DFT results

When Bi2Se2IBr (Pm, monoclinic) (+0.8% [001] uniaxial strain) is calculated with r²SCAN+D3(BJ), the energy difference ΔE with respect to the unstrained lattice is 0.217 meV atom⁻¹ and the stress along the uniaxial loading direction (positive for tension) is 0.256 GPa.
We ran PET-MAD-S 1.6+D3(BJ) (machine-learned potential) on PtSnZrS6 (P3m1, trigonal) (+0.75% shear, axes [11-20] and [1-100]) and found that its energy difference ΔE with respect to the unstrained lattice is 0.200 meV atom⁻¹ and its shearing stress (τ) is 0.417 GPa.
When Zn3Hg2MgTe6 (P3m1, trigonal) (-1.2% [0001] uniaxial strain) is calculated with vdW-DF3-opt1, the energy difference ΔE with respect to the unstrained lattice is 1.081 meV atom⁻¹ and the stress along the uniaxial loading direction (positive for tension) is -0.807 GPa.
When Ba4SbICl4 (Cm) (+1.5% uniaxial strain along [010]) is calculated with GGA-PBEsol, the energy difference ΔE with respect to the unstrained lattice is 0.686 meV atom⁻¹ and the stress along the uniaxial loading direction (positive for tension) is 0.395 GPa.
We ran GGA-PBEsol on silver aluminate (Pna2_1, orthorhombic) (-3.6% (001) biaxial strain) and found that its energy difference ΔE with respect to the unstrained lattice is 16.50 meV atom⁻¹ and its mean in-plane stress σ∥ (positive = tensile) is -6.135 GPa.
When AgPdY2 (P4/mmm, tetragonal) (-1% (110) biaxial strain) is calculated with LDA, the energy difference ΔE with respect to the unstrained lattice is 1.853 meV atom⁻¹ and the mean in-plane stress σ∥ (positive = tensile) is -1.372 GPa.
We ran PET-OMAD-S (machine-learned potential) on In4N2PAs (Pm, monoclinic) (+4.5% shear, axes [010] and [001]) and found that its energy difference ΔE with respect to the unstrained lattice is 4.095 meV atom⁻¹ and its shearing stress (τ) is 1.359 GPa.
When AgCaSeCl (R-3m, rhombohedral) (-1.5% (0001) biaxial strain) is calculated with r²SCAN+D3(BJ), the energy difference ΔE with respect to the unstrained lattice is 2.464 meV atom⁻¹ and the mean in-plane stress σ∥ (positive = tensile) is -1.115 GPa.
We ran PET-OMAD-S (machine-learned potential) on ZnPd3 (Pm-3m, cubic) (+0.75% (001) biaxial strain) and found that its energy difference ΔE with respect to the unstrained lattice is 0.166 meV atom⁻¹ and its mean in-plane stress σ∥ (positive = tensile) is 0.300 GPa.
We ran r²SCAN on CrLu2O6 (I-42m, tetragonal) (+1.5% shear, axes [110] and [001]) and found that its energy difference ΔE with respect to the unstrained lattice is 0.243 meV atom⁻¹ and its shearing stress (τ) is 0.404 GPa.
When Pd4Se (P-42_1c, tetragonal) (-1% (001) biaxial strain) is calculated with PET-OMat-S (machine-learned potential), the energy difference ΔE with respect to the unstrained lattice is 1.370 meV atom⁻¹ and the mean in-plane stress σ∥ (positive = tensile) is -1.338 GPa.
When Cs2K3NaH4F2 (C2) (+1.5% biaxial strain in the (001) plane, other dimensions held) is calculated with r²SCAN+SOC, the energy difference ΔE with respect to the unstrained lattice is 1.317 meV atom⁻¹ and the mean in-plane stress σ∥ (positive = tensile) is 0.583 GPa.